Simulation summary

We ran PET-MAD-S 1.6+D3(BJ) (machine-learned potential) on Hg4Zn4S3Te5 (P3m1) and found that its lowest optical-branch frequency at the BZ center (negative for an imaginary mode) is 14.39 cm⁻¹. We ran GGA-PBEsol on Ga7AlP8 (P3m1) (remark: doubtful) and found that its average electron effective mass is 0.34 m₀. When wurtzite MgTe is calculated with GGA-PBE (remark: without LO-TO splitting), the highest optical phonon frequency at Γ is 255 cm⁻¹. When LiNbS₃ (R3c) (-3% biaxial strain in the (0001) plane) is calculated with PET-MAD-S 1.6 (machine-learned potential), the average volume per atom is 18.6 Å3/atom. When Sc₄YBN₆ (P3m1) is calculated with r²SCAN, the average volume per atom is 13.8 Å3/atom. We ran PET-OMAD-S (machine-learned potential) on zinc-blende AlP and found that its average volume per atom is 20.5 Å3/atom. We ran PET-OMat-S+D3(BJ) (machine-learned potential) on Sc₂YAlN₄ (P4/mmm) and found that its ΔHf is -1.75 eV/atom. We ran MACE-MPA-0 (machine-learned potential) on ordered Hg₀.₅Cd₀.₅Se (P3m1) (at 2 GPa) and found that its lowest optical-branch frequency at the BZ center (negative for an imaginary mode) is 23.89 cm⁻¹. When BiRuSc₂O₆ (R3) (on the lattice of BiRuFe2O6) is calculated with GGA-PBE, the average nearest-neighbor distance is 2.047 Å and the d_avg (Sc site to first-shell neighbours) is 2.061 Å. We ran GGA-PBEsol on NiAsO₃ (R3c) (remark: not the ground state) and found that its ΔHf is -0.92 eV/atom. When Pd₂Ni₃ (C2/m) (spins ferromagnetic) is calculated with GGA-PBE, the average volume per atom is 12.8 Å3/atom. We ran PBE+D3(BJ) on ordered W₀.₅Mo₀.₅Se₂ (P-6m2) (+1% biaxial strain in the (0001) plane) and found that its average electron effective mass is 0.52 m₀. When MgCdNF (P3m1) is calculated with MACE-MPA-0 (machine-learned potential) (remark: without LO-TO splitting), the highest optical phonon frequency at Γ is 542 cm⁻¹. We ran SevenNet-l3i5 (machine-learned potential) on Ca2TaZrO6 (P4/mmm) (at 2.5 GPa) and found that its average volume per atom is 13.5 Å3/atom. When YSc₃InN₅ (Cm) (-1.5% biaxial strain in the (010) plane) is calculated with GGA-PBEsol, the longest In–neighbour distance in the first coordination sphere is 2.368 Å and the out-of-plane strain ε⊥ for the (010) orientation is 0.848 %. When WTiV₂O₈ (P2/m) (at 8 GPa) is calculated with TPSS, the density of states N(E) averaged over approximately EF ± 0.4 eV is 0.406 states/eV per atom, the spin polarization near the Fermi level is 77.86 % and the maximum spin magnetic moment on a single atom is 1.356 Bohr magnetons.